Simulation summary

We ran r²SCAN + SOC on CaAg2SnS4 (I222) and found that its spin-splitting energy ΔE (VB) is 0.00 meV and its magnitude of the conduction-band spin splitting is 0.00 meV.
We ran r²SCAN + SOC on AgCl<sub>4</sub>Cu<sub>2</sub>K (I222) and found that its spin-splitting energy ΔE (VB) is 0.00 meV and its magnitude of the conduction-band spin splitting is 0.00 meV.
When As<sub>2</sub>AuO<sub>7</sub>Sc (C2) is calculated with r²SCAN + SOC, the spin-splitting energy ΔE (VB) is 99 meV, the magnitude of the conduction-band spin splitting is 0.00 meV and the spin-splitting parameter α of the conduction band is 0.08 eV Å.
When AgCl<sub>3</sub>CsLi (Cmcm) is calculated with r²SCAN + SOC, the spin-splitting energy ΔE (VB) is 0.00 meV, the valence-band spin-splitting coefficient α is 0.00 eV Å, the magnitude of the conduction-band spin splitting is 0.00 meV and the spin-splitting parameter α of the conduction band is 0.00 eV Å.
We ran r²SCAN + SOC on AcLiO<sub>5</sub>U (C2/c) and found that its spin-splitting energy ΔE (VB) is 0.00 meV, its valence-band spin-splitting coefficient α is 0.00 eV Å, its magnitude of the conduction-band spin splitting is 0.00 meV and its spin-splitting parameter α of the conduction band is 0.00 eV Å.
When FSe<sub>2</sub>SrY (P4/nmm) is calculated with r²SCAN + SOC, the spin-splitting energy ΔE (VB) is 0.00 meV, the valence-band spin-splitting coefficient α is 0.00 eV Å, the magnitude of the conduction-band spin splitting is 0.00 meV and the spin-splitting parameter α of the conduction band is 0.00 eV Å.
We ran r²SCAN + SOC on Rb2AgInF6 (Fm-3m) and found that its spin-splitting energy ΔE (VB) is 0.00 meV, its valence-band spin-splitting coefficient α is 0.00 eV Å, its magnitude of the conduction-band spin splitting is 0.00 meV and its spin-splitting parameter α of the conduction band is 0.00 eV Å.
We ran r²SCAN + SOC on AgAlBr<sub>4</sub> (P-42c) and found that its spin-splitting energy ΔE (VB) is 0.00 meV and its magnitude of the conduction-band spin splitting is 0.00 meV.
When CaLiMgN<sub>3</sub>Si (C2/m) is calculated with r²SCAN + SOC, the spin-splitting energy ΔE (VB) is 0.00 meV, the valence-band spin-splitting coefficient α is 0.00 eV Å, the magnitude of the conduction-band spin splitting is 0.00 meV and the spin-splitting parameter α of the conduction band is 0.00 eV Å.
When I<sub>4</sub>LiY (P2/m) is calculated with r²SCAN + SOC, the spin-splitting energy ΔE (VB) is 0.00 meV, the valence-band spin-splitting coefficient α is 0.00 eV Å, the magnitude of the conduction-band spin splitting is 0.00 meV and the spin-splitting parameter α of the conduction band is 0.00 eV Å.
When Ba<sub>2</sub>KPaS<sub>5</sub> (Immm) is calculated with r²SCAN + SOC, the spin-splitting energy ΔE (VB) is 0.00 meV, the valence-band spin-splitting coefficient α is 0.00 eV Å, the magnitude of the conduction-band spin splitting is 0.00 meV and the spin-splitting parameter α of the conduction band is 0.00 eV Å.
When C<sub>2</sub>H<sub>5</sub>KN<sub>3</sub>O<sub>4</sub>PS (P-1) is calculated with r²SCAN + SOC, the spin-splitting energy ΔE (VB) is 0.00 meV, the valence-band spin-splitting coefficient α is 0.00 eV Å, the magnitude of the conduction-band spin splitting is 0.00 meV and the spin-splitting parameter α of the conduction band is 0.00 eV Å.
We ran r²SCAN + SOC on In<sub>4</sub>Se<sub>3</sub> (Pnnm) and found that its spin-splitting energy ΔE (VB) is 0.00 meV, its valence-band spin-splitting coefficient α is 0.00 eV Å, its magnitude of the conduction-band spin splitting is 0.00 meV and its spin-splitting parameter α of the conduction band is 0.00 eV Å.
We ran r²SCAN + SOC on Cl<sub>12</sub>HfSe<sub>2</sub> (Fdd2) and found that its spin-splitting energy ΔE (VB) is 0.00 meV, its magnitude of the conduction-band spin splitting is 34 meV and its spin-splitting parameter α of the conduction band is 0.12 eV Å.
We ran r²SCAN + SOC on Ca<sub>4</sub>O<sub>10</sub>Ti<sub>3</sub> (I4/mmm) and found that its spin-splitting energy ΔE (VB) is 0.00 meV, its valence-band spin-splitting coefficient α is 0.00 eV Å, its magnitude of the conduction-band spin splitting is 0.00 meV and its spin-splitting parameter α of the conduction band is 0.00 eV Å.
When Br<sub>2</sub>Mg<sub>2</sub>Se (P-3m1) is calculated with r²SCAN + SOC, the spin-splitting energy ΔE (VB) is 0.00 meV, the valence-band spin-splitting coefficient α is 0.00 eV Å, the magnitude of the conduction-band spin splitting is 0.00 meV and the spin-splitting parameter α of the conduction band is 0.00 eV Å.